Calculated properties

crystal, space group, system, method, volume change at 1% tensile strain [%], volume change at 2.5% tensile strain [%], volume change at 5% tensile strain [%], volume change at 7.5% tensile strain [%], volume change at 10% tensile strain [%], volume change at 12.5% tensile strain [%]
cubic Ge, Fd-3m, "constant hydrostatic P = −2 GPa, tension ∥ [111], other σij relaxed, σ and ε referenced to the state under P alone", r²SCAN, 0.8, 2.0, 4.1, 6.3, 8.6, 10.9